{"formula": "Cl-terminated Si0.5Ge0.5(100)-(2×1) surface with one Cl per dimer atom", "case": "etch step (*Ge)(*GeCl)(*Si)SiCl → the surface without it + SiCl2(g) (SiCl2 leaving, with its neighbour's Cl), 1.22 nm^2 surface supercell", "xc": "RPBE//r²SCAN+rVV10", "remark": "not checked against measurements; one random arrangement of the alloy", "reaction energy to separated products at the most favourable site found [eV]": 2.78}
{"formula": "SiFI3 adsorbed on Si-terminated C49-TiSi2(021) (axes a < c < b)", "xc": "rev-vdW-DF2", "remark": "some starts fell apart, so it may be short-lived", "adsorption-induced change in zero-point energy [eV]": 0.02, "net adsorbate charge (Bader partitioning of the electron density) [e]": -0.01, "ΔΦ upon adsorption (1 adsorbate per 1.36 nm²) [eV]": 0.06, "wavenumber of the stiffest harmonic adsorbate mode [cm-1]": 856}
{"formula": "neon–barium neutral-atom pair in isolation", "case": "lowest-lying state found, measured from the free-atom dissociation limit", "xc": "scalar-relativistic PBE0", "remark": "not checked against measurements", "pair potential V(r) at r = 0.2 Å [eV]": 9813.8, "pair potential V(r) at r = 0.25 Å [eV]": 6043.0, "pair potential V(r) at r = 0.3 Å [eV]": 4012.1, "pair potential V(r) at r = 0.4 Å [eV]": 1978.6, "pair potential V(r) at r = 0.45 Å [eV]": 1428.7, "pair potential V(r) at r = 0.5 Å [eV]": 1056.7}
{"formula": "Zr-substituted perovskite SrTiO3 (6 Zr on Ti sites per 8 formula units)", "case": "one quasi-random atomic arrangement, lattice vectors frozen at their stress-free values, symmetry P21, pseudo-cubic axes a, b, c from shortest to longest, one domain at 0 K", "xc": "r²SCAN+rVV10 with PBEsol's Born charges and ε∞", "remark": "this method missed its lab check; the cell is polar, so this may be a frozen ferroelectric's response; omits the quantum motion that keeps real SrTiO3 non-polar", "min. principal dielectric constant (static)": 35.3, "second-largest principal static dielectric constant": 43.7, "static dielectric constant ε_s (largest principal component)": 58.5}